Computed values

Hg3STe2(100) surface (Imm2), 4.5 Å film | vdW-DF-cx | ionization energy: 5.28 eV
YZnSn2(100) surface (P4/nmm), 8.6 Å film | HSE (remark: doubtful: it includes the strain energy of another functional's geometry) | surface energy: 0.93 J/m2
SrCa4Ag2(100) surface (P2_1/m), 7.7 Å film | MS0 | calculated band gap: 0.00 eV
Ta4N5(100) surface (I4/m), 3.4 Å film | HSE | work function: 2.97 eV
V15Co (Cmmm) | AM05 | density of states within about 0.4 eV of the Fermi level: 1.465 states/eV per atom
NiAgS4 (P2/c), neutral S monovacancy (site 2 of 2), 24-atom cell, from the pure elements | BEEF-vdW (remark: doubtful: it includes the strain energy of another functional's geometry) | defect formation energy: 0.61 eV
Bi2In2STe5 (P2/m) | mBEEF | density of states within about 0.4 eV of the Fermi level: 0.362 states/eV per atom
AgNi2GaF8(010) surface (Cmmm), 10.1 Å film | GGA-PBEsol | surface energy: 0.35 J/m2
HfTa2N (P4/nmm), Sn atom occupying a Hf lattice site, 1 in 8 | PET-OMat-S (machine-learned potential) | substitution energy: 4.96 eV
Ti5GeSi2 (Ama2), Mn atom occupying a Ti lattice site (site 4 of 5), 1 in 20 | EV93 | density of states within about 0.4 eV of the Fermi level: 0.689 states/eV per atom | spin polarisation near the Fermi level: 3.20 % | net spin moment of the cell: 3.396 μB | largest spin moment on one atom: 3.013 μB
PtNi5Al6 (Pmmm), neutral Al monovacancy (next to 6 Al and 8 Ni), 24-atom cell, from the pure elements | SOGGA11 (remark: doubtful: it includes the strain energy of another functional's geometry) | defect formation energy: 1.88 eV
WTiMo2S8 (P3m1) | HSE06+D3(BJ) | density of states within about 0.4 eV of the Fermi level: 0.094 states/eV per atom
Sc4SnGeN (Cmcm) | BEEF-vdW | calculated band gap: 0.00 eV
Ag5Al4(100) surface (I4/mmm), 8.7 Å film | vdW-DF3-opt1 (remark: doubtful) | work function: 4.39 eV
Ta4AlSi (I422), (100) surface, 6.2 Å film | r2SCAN+SOC | density of states within about 0.2 eV of the Fermi level: 1.114 states/eV per atom
Au3TaSe4 (P-43m), neutral Se-on-Au antisite, 32-atom cell | HSE (remark: doubtful) | calculated widest gap near the Fermi level: 0.422 eV | calculated gap between filled and empty levels: 0.000 eV